formula & system & method & remark & dissociation energy at 0 K [eV] \\
\hline
loss of Br⁻ from gaseous WBr⁻ leaving a neutral W atom & - & ωB97M-V//ωB97X-D3(BJ) & not checked against measurements; includes a large, rough spin-orbit shift; a ground state's spin is unsure & 2.10 \\
gas-phase dissociation SbMe2⁻ → SbMe⁻ + CH3 & - & ωB97M-V//ωB97X-D3(BJ) & not checked against measurements & 2.13 \\
the gas-phase dissociation AlCl3(AsH3)⁻ → AlCl3⁻ + AsH3 & - & ωB97M-V//ωB97X-D3(BJ) & not checked against measurements & 0.21 \\
the gas-phase dissociation SiH3(CF3)⁺ → SiH3⁺ + CF3 & - & ωB97M-V//ωB97X-D3(BJ) & not checked against measurements; the ion is at best metastable & 0.87 \\
the gas-phase dissociation AlMe(NiPr2)⁺ → AlMe + NiPr2⁺ (rearranged) & - & ωB97M-V//ωB97X-D3(BJ) & not checked against measurements & 1.92 \\
gas-phase dissociation MnCp2⁻ → MnCp + Cp⁻ & - & ωB97M-V//ωB97X-D3(BJ) & not checked against measurements; the double hybrid and the other functionals disagree & 1.59 \\
loss of H⁺ from gas-phase SeHI⁺ leaving neutral SeI & - & ωB97M-V//ωB97X-D3(BJ) & not checked against measurements & 7.44 \\
gas-phase dissociation WCl5(PMe3)⁺ → WCl5⁺ + PMe3 & - & ωB97M-V//ωB97X-D3(BJ) & not checked against measurements; far from the other functionals & 2.38 \\
the gas-phase dissociation ZrCl4(OMe2)⁻ → ZrCl3(OMe2)⁻ + Cl & - & ωB97M-V//ωB97X-D3(BJ) & not checked against measurements; a ground state's spin is unsure; spin-contaminated & 5.27 \\
the gas-phase dissociation SnEt3⁻ → SnEt2 + C2H5⁻ & - & ωB97M-V//ωB97X-D3(BJ) & not checked against measurements & 3.39 \\
the gas-phase dissociation TeH(OSiMe3)⁺ → TeH⁺ + OSiMe3 & - & ωB97M-V//ωB97X-D3(BJ) & not checked against measurements & 3.65 \\
breakup of the free diatomic anion TaH⁻ into Ta⁻ and a neutral hydrogen atom & - & ωB97M-V//ωB97X-D3(BJ) & not checked against measurements; includes a large, rough spin-orbit shift; an atom's spin-orbit lowering may be too small & 3.25 \\
gas-phase dissociation n-C3F7OCF=CF2⁺ → CF2OCFCF2⁺ + C2F5 & parent molecule: perfluoro(propyl vinyl ether) & ωB97M-V//ωB97X-D3(BJ) & not checked against measurements & 2.48 \\
gas-phase dissociation AsH(vinyl)⁺ → As(vinyl) + H⁺ & - & ωB97M-V//ωB97X-D3(BJ) & not checked against measurements & 8.29 \\
AlI⁻ formation by gas-phase elimination of atomic F from AlFI⁻ & - & ωB97M-V//ωB97X-D3(BJ) & not checked against measurements & 6.71 \\
the gas-phase dissociation Sn(OH)(dmamp)⁺ → Sn(dmamp)⁺ + OH & dmamp: 1-dimethylamino-2-methyl-2-propoxo & ωB97M-V//ωB97X-D3(BJ) & not checked against measurements & 1.73 \\
gas-phase dissociation AsH(SiH3)⁺ (rearranged) → As(SiH3)⁺ (rearranged) + H & - & ωB97M-V//ωB97X-D3(BJ) & not checked against measurements & 3.10 \\
gas-phase dissociation PCl2(OtBu)⁻ → PCl2⁻ + OtBu & - & ωB97M-V//ωB97X-D3(BJ) & not checked against measurements & 3.01 \\
gas-phase dissociation InMe2(NEtMe)⁻ → InMe(NEtMe)⁻ + CH3 & - & ωB97M-V//ωB97X-D3(BJ) & not checked against measurements & 1.47 \\
the gas-phase dissociation IrOI2⁺ → IrI2⁺ + O & - & ωB97M-V//ωB97X-D3(BJ) & not checked against measurements; unsure, as CCSD(T) disagrees; a ground state's spin is unsure & 4.20 \\
the gas-phase dissociation ZnCpMe⁺ (rearranged) → ZnCp + CH3⁺ & - & ωB97M-V//ωB97X-D3(BJ) & not checked against measurements & 4.67 \\
the gas-phase dissociation AlCl2(NH3)⁻ (in loosely held pieces) → AlCl2⁻ + NH3 & - & ωB97M-V//ωB97X-D3(BJ) & not checked against measurements & 0.25 \\
gas-phase dissociation Ru(acac)(CO)2⁺ → Ru(acac)(CO)⁺ + CO & acac: acetylacetonato & ωB97M-V//ωB97X-D3(BJ) & not checked against measurements; far from the other functionals & 1.73 \\
gas-phase dissociation SiH2(nPr)⁺ → SiH2⁺ + nPr & - & ωB97M-V//ωB97X-D3(BJ) & not checked against measurements & 4.76 \\
reaction SnH$_{2}$(NH$_{2}$)$_{2}$⁺(g) → SnH(NH$_{2}$)$_{2}$⁺(g) + H(g) & - & ωB97M-V//ωB97X-D3(BJ) & not checked against measurements & 1.14 \\
gas-phase dissociation Rh(Me-amd)(C2H4)2⁻ → Rh(C2H4)2 + Me-amd⁻ & Me-amd: N,N'-dimethylacetamidinato & ωB97M-V//ωB97X-D3(BJ) & not checked against measurements & 1.64 \\
gas-phase dissociation HtBu-amd⁺ → tBu-amd + H⁺ & parent molecule: N,N'-di-tert-butylacetamidine & ωB97M-V//ωB97X-D3(BJ) & not checked against measurements & 10.27 \\
the gas-phase dissociation TiCl(OMe)⁻ → TiCl + OCH3⁻ & - & ωB97M-V//ωB97X-D3(BJ) & not checked against measurements & 4.23 \\
gas-phase dissociation GeH2(OMe)⁺ → GeH(OMe)⁺ + H & - & ωB97M-V//ωB97X-D3(BJ) & not checked against measurements & 3.21 \\
loss of F⁺ from gas-phase GaF$_{2}$Br⁺ leaving neutral GaFBr & - & ωB97M-V//ωB97X-D3(BJ) & not checked against measurements & 11.20 \\
gas-phase dissociation AuMe(C2H4)⁻ → Au(C2H4)⁻ (as loosely held pieces) + CH3 & - & ωB97M-V//ωB97X-D3(BJ) & not checked against measurements; unsure, as CCSD(T) disagrees & 1.77 \\
the gas-phase dissociation CdF⁺ → Cd⁺ + F & - & ωB97M-V//ωB97X-D3(BJ) & not checked against measurements & 2.49 \\